DFT results

Within DFT-r2SCAN, Ba7Ge6 (Pnma, no. 62) is found to have an elastic constant (C44) of 22.7 GPa, an elastic constant (C55) of 20.3 GPa and an elastic constant (C66) of 19.7 GPa.

Within DFT-r2SCAN, La2CuSbS6 (P21/c, no. 14) is found to have a formation energy of -1.35 eV per atom.

Zr6GeAs3P2 (C2/m, no. 12) was studied in DFT-r2SCAN, where its elastic constant (C44) equals 128 GPa, its elastic constant (C55) equals 62.3 GPa, its elastic constant (C66) equals 53.8 GPa, its elastic constant (C15) equals 32.4 GPa, its elastic constant (C25) equals -17.5 GPa and its elastic constant (C35) equals -17.9 GPa.

Within r2SCAN shifted to the HSE06 gap, Ba4CoI2O12 (R-3m, no. 166) is found to have a refractive index at long wavelengths of 1.95, an electronic permittivity of 3.82, a refractive index at 589 nm of 1.99, a birefringence at long wavelengths of 0.036, a birefringence at 589 nm of 0.040 and a Abbe number of 32.

Within DFT-r2SCAN, InAlO3 (Pnma, no. 62) is found to have a quadrupole coupling size (Al) of 2.43 MHz and a highest NQR line (Al) of 0.720 MHz.

BaMgAu5Si2 (P4/mmm, no. 123) was studied in DFT-r2SCAN, where its resistivity times mean free path along worst axis equals 17.9 ×10⁻¹⁶ Ω m².

Experiment gives AgIO3 (Pca21) a band gap of 3.4 eV (approximate value). AgIO3 (Pbca) was studied in r2SCAN+rVV10, where its calculated least direct gap with spin-orbit coupling equals 2.13 eV.

Within DFT-r2SCAN, Sc6CuP2 (P-62m, no. 189) is found to have a unscreened plasma energy of free electrons of 2.32 eV, a least unscreened plasma energy over polarisations of 1.72 eV, a lowest plasmon of 15.67 eV, a plasmonic quality −ε1/ε2 at 633 nm of 0.07, a sunlight absorbed by an opaque piece of 52 % and a daylight through a 10 nm film of 39 %.

Within DFT-r2SCAN, Pd3Te2 (Ibam, no. 72) is found to have a reflectance (450 nm) of 48 %, a reflectance (550 nm) of 54 %, a reflectance (633 nm) of 59 % and a reflectance (650 nm) of 60 %.

La2YP3 (P-3m1) was studied in r2SCAN+rVV10, where its shear modulus equals 52.5 GPa, its Young's modulus equals 130 GPa, its Poisson ratio equals 0.24, its density equals 4.90 g/cm³, its hydrostatic bulk modulus equals 82.0 GPa and its universal anisotropy index equals 0.58.

C11H13N3O9Zn (P-1, no. 2) was studied in r2SCAN+rVV10, where its electrons per atom (filled shells, N 2p) equals 3.6, its band centre from the valence band top (filled shells, N 2p) equals -4.71 eV, its electrons per atom (filled shells, H 1s) equals 0.5, its band centre from the valence band top (filled shells, H 1s) equals -6.47 eV, its electrons per atom (filled shells, Zn 3d) equals 9.9 and its band centre from the valence band top (filled shells, Zn 3d) equals -3.88 eV.

Mn5Ga (Cmmm, no. 65) was studied in DFT-r2SCAN, where its electrons per atom (filled shells, Mn 3d) equals 5.6, its band centre from the Fermi level (filled shells, Mn 3d) equals -3.40 eV, its electrons per atom (filled shells, Ga 4s) equals 1.4, its band centre from the Fermi level (filled shells, Ga 4s) equals -7.10 eV, its electrons per atom (filled shells, Ga 4p) equals 3.2 and its band centre from the Fermi level (filled shells, Ga 4p) equals -3.30 eV.

MgAuAl2 (Cmcm, no. 63) was studied in DFT-r2SCAN, where its states at Fermi level with spin-orbit coupling equals 0.31 per eV per atom.

Within DFT-r2SCAN, YPt6Al (P4/mmm, no. 123) is found to have a permittivity at 633 nm (ε1) of 7.6 and a permittivity at 633 nm (ε2) of 25.

Co3Ni2Ir2 (C2/m, no. 12) was studied in DFT-r2SCAN, where its mean Bader basin volume (Co) equals 10.5 Å³, its mean Bader basin volume (Ni) equals 10.5 Å³ and its mean Bader basin volume (Ir) equals 15.5 Å³.

MnSiO3 clinopyroxene was studied in r2SCAN+U, where its mean Bader basin volume (Mn) equals 10.5 Å³, its mean Bader basin volume (Si) equals 2.8 Å³ and its mean Bader basin volume (O) equals 14.8 Å³.